[HSE06 on r2SCAN geometries] amorphous InGaZnO4, Zn atom (with a share of the trapped electrons; neighbours O at 1.96, 2.02 and 2.05 Å; nearest metal Ga at 2.34 Å; 2.4 Å from the defect) at interstitial H (charge -1; as a hydroxyl; nearest metals Zn at 2.4 Å, Zn at 2.5 Å, Zn at 2.6 Å, In at 2.6 Å and Ga at 2.8 Å) (remark: such values missed their lab check; a learned potential made the glass; it may ionize in a larger cell; metals trap two of the electrons, and in HSE06 such forms are almost never as stable as charge +1): quadrupole coupling C_Q of ⁶⁷Zn = -18.7 MHz, field-gradient asymmetry η = 0.21